First-principles data

a (101)-oriented ZnSr4 surface (I4/m) (3.7 Å thick layer) was studied in r2SCAN, where its surface formation energy equals 0.50 J m-2. ZrPtAl (P-62m) was studied in PBEsol (remark: doubtful: the cells may differ in a second way, such as a distortion that only some of them made, so their differences needn't come from the stated change), where its power reflection coefficient at 589 nm equals 55.34 %, its refractive index n (λ = 589 nm) equals 3.573, its 589 nm extinction coefficient equals 3.330, its refractive index n (λ = 193 nm) equals 1.504 and its 193 nm extinction coefficient equals 2.170. ordered PbS0.25Se0.5Te0.25 (C2/m) was studied in PET-MAD-S 1.6 (machine-learned potential), where its atomic volume equals 30.2 Å³/atom. Within PBEsol, HfCs2Cl5I (I4mm) is found to have a C33 of 14.87 GPa, a C44 of 7.01 GPa, a highest phonon frequency at q = 0 for the cell used in the calculation of 315.8 1/cm, a ν_H of 0.264, a longitudinal sound velocity v_l (polycrystalline) of 2.110 km s⁻¹ and an isotropic aggregate V_S of 1.195 km s⁻¹. Indium replacing niobium (InNb) in RhNb (P4/mmm) (25% In doping) was studied in r2SCAN, where its a-axis lattice constant equals 2.902 Å, its lattice constant c equals 3.774 Å, its mean dopant-site bond length (CN = 12) equals 2.826 Å and its relative change in mean atomic volume equals 1.617 %. Within LDA, a neutral tellurium-site vacancy (VTe) (site 3 of 6) in Mo3TiSe2Te6 (P3m1) (pure-element reservoirs, 36-atom supercell) (remark: doubtful: it includes the strain energy of another functional's geometry) is found to have a ΔE_f of 2.90 eV. A neutral Se vacancy in Y8CSe3S4 (R-3m) (32-atom cell, from the pure elements) was studied in PET-OMat-S (machine-learned potential), where its ΔE_f equals 3.80 eV. a (10-10)-oriented wurtzite lithium bromide surface (14.3 Å thick layer) was studied in PBEsol, where its valence band maximum below the vacuum level equals 7.09 eV.